Calculated properties

At the transition-state theory on optB88-vdW//r²SCAN+rVV10 level, the reaction Ru(acac)2(CO)2 → Ru(acac)2(CO)* + CO* (Ru(acac)2(CO)2 = bis(acetylacetonato)dicarbonylruthenium) at a full inhibitor layer of butanethiol (bound by BuSH → C4H9S* + ½ H2; 5.7 per nm²), less one molecule per cell, on Ru (0001), bare (10 Pa gas pressure, 1.57 nm² cell) (remark: not checked against measurements; a higher saddle may lie on the way; from a constrained structure, not a true saddle; the inhibitors move aside, over an unknown barrier; with estimated vibrations) shows an Arrhenius parameter E_a for the rate constant from the adsorbed state at 250 °C of 2.82 eV, a log10 of the surface reaction rate constant relative to the adsorbed state, k in s⁻¹, T = 250 °C of -15.8 and a log10 of the forward rate per site in s⁻¹ at 250 °C, ignoring the reverse reaction of -21.2.
According to transition-state theory on HSE06-D3(BJ)//r²SCAN+rVV10, the reaction Ru(tmm)(CO)3 → Ru(tmm)(CO)2* + CO (Ru(tmm)(CO)3 = tricarbonyl(trimethylenemethane)ruthenium) at a full inhibitor layer of (dimethylamino)dimethyl(octyl)silane (bound by SiMe2(nOct)(NMe2) + H* → SiC10H23* + C2H7N; 2.8 per nm²), less one molecule per cell, on amorphous SiO2 with 4.1×10¹⁴ OH/cm² (10 Pa gas pressure, 1.45 nm² cell) (remark: not checked against measurements; an unconfirmed saddle; one patch of a glass that a learned potential made; the reference layer relaxed to a lower form; the slab has a lower form; with estimated vibrations) has an Arrhenius parameter E_a for the rate constant from the adsorbed state at 250 °C of 1.86 eV, a log10 of the surface reaction rate constant relative to the adsorbed state, k in s⁻¹, T = 250 °C of -6.0, a base-10 logarithm of the reverse rate coefficient in s⁻¹ at 250 °C of 9.0 and a log10 of the reaction probability per surface collision at 250 °C of -18.3.
At the transition-state theory on optB88-vdW//r²SCAN+rVV10 level, the reaction [C2H4S2]H* + Ru(EtCp)2 → [C2H4S2]Ru(EtCp)* + EtCpH (Ru(EtCp)2 = bis(ethylcyclopentadienyl)ruthenium) at a full inhibitor layer of 1,2-ethanedithiol (bound by ethanedithiol + NH2* → C2H5S2* + NH3; 3.4 per nm²) on amorphous Si3N4 with 4.3 NH2 and 4.3 NH per nm² (1.16 nm² cell, gas at 10 Pa) (remark: not checked against measurements; crowded by its periodic images; its edge-sharing tetrahedra may be unusually reactive; one patch of a glass that a learned potential made; the reference layer relaxed to a lower form; the slab has a lower form; with estimated vibrations) shows an Arrhenius parameter E_a for the rate constant from the adsorbed state at 250 °C of 1.47 eV and a log10 of the surface reaction rate constant relative to the adsorbed state, k in s⁻¹, T = 250 °C of -0.5.
At the transition-state theory on optB88-vdW//r²SCAN+rVV10 level, the reaction F* + Hf(MeCp)2Me(OMe) → OMe* + Hf(MeCp)2MeF (Hf(MeCp)2Me(OMe) = methoxo(methyl)bis(methylcyclopentadienyl)hafnium) on F-terminated amorphous HfO2 (6.7 F nm⁻²) (10 Pa gas pressure, 1.19 nm² cell) (remark: r2SCAN+rVV10 missed its lab check on sticking probabilities; one patch of a glass that a learned potential made; the saddle may be that of another motion; the slab has a lower form) shows an Arrhenius parameter E_a for the rate constant from the adsorbed state at 250 °C of 0.86 eV, a log10 of the surface reaction rate constant relative to the adsorbed state, k in s⁻¹, T = 250 °C of 4.0, a base-10 logarithm of the reverse rate coefficient in s⁻¹ at 250 °C of 8.0 and a log10 of the reaction probability per surface collision at 250 °C of 0.0.